Within PET-OMat-S (machine-learned potential), Cr6FeCo5 in Immm is found to have a formation energy per atom of 0.2 eV atom⁻¹.
HgSnSe in R3m was studied in PBEsol, where its formation energy per atom equals -0.1 eV atom⁻¹.
Within BEEF-vdW, Ni5Cu2 in Immm (remark: doubtful: it includes the strain energy of another functional's geometry) is found to have a formation energy per atom of 0.1 eV atom⁻¹.
KAuCdTe2 in P2/c was studied in r2SCAN, where its formation energy per atom equals -0.7 eV atom⁻¹.
Mg4RhHg2Ag in R-3m was studied in r2SCAN, where its formation energy per atom equals -0.3 eV atom⁻¹.
AlB4P3As2 in R3m was studied in r2SCAN, where its formation energy per atom equals -0.2 eV atom⁻¹.
Ta3MoO8 in I4/mmm was studied in PBEsol, where its formation energy per atom equals -2.3 eV atom⁻¹.
Within PET-OMat-S (machine-learned potential), ordered HfIrCoIn0.5Ga0.5 in P-4m2 is found to have a formation energy per atom of -0.5 eV atom⁻¹.